{"compound": "C6H6In2F2O4", "space_group": "P-1", "method": "ωB97X", "theoretical smallest direct gap [eV]": 9.365}